Simulation summary

r2SCAN meta-GGA run on tetragonal Co₂SmGe₂ (space group I4/mmm, No. 139) (remark: 4f moments left out) finished: net magnetic moment = 0.00 μB per atom
DFT (PBEsol) run on CaSn3 (space group Pm-3m) finished: net magnetic moment = 0.00 μB per atom
r²SCAN+rVV10 run on tetragonal Al₂ReSi (space group P4₂nm, No. 102) finished: net magnetic moment = 0.00 μB per atom
r²SCAN+rVV10 run on monoclinic Na₅C₂N₄ (space group C2/m, No. 12) finished: net magnetic moment = 0.00 μB per atom
r²SCAN+rVV10 run on Cs3Ag2H4Br4F5 (space group P-42m) finished: net magnetic moment = 0.00 μB per atom
r²SCAN+rVV10 run on rhombohedral Zr₆Sc₄KC₉F₂ (space group R3̄m, No. 166) finished: net magnetic moment = 0.00 μB per atom
r²SCAN+U run on monoclinic V₂AlSr₂O₉ (space group P2₁/m, No. 11) finished: net magnetic moment = 0.00 μB per atom
r2SCAN meta-GGA run on orthorhombic CuIrGe₂ (space group Pnnm, No. 58) finished: net magnetic moment = 0.00 μB per atom